DFT results

Crystal; Symmetry; Theory; Electron effective mass m* [m₀]
AgInCl4; P-42c; r2SCAN+rVV10; 0.49
potassium gadolinium tantalum oxide (KGdTa2O7); P4/mmm; r2SCAN; 0.55
C16H24N6O10; P-1; r2SCAN+rVV10; 14.00
Na4GeS4; P-421c; r2SCAN; 0.81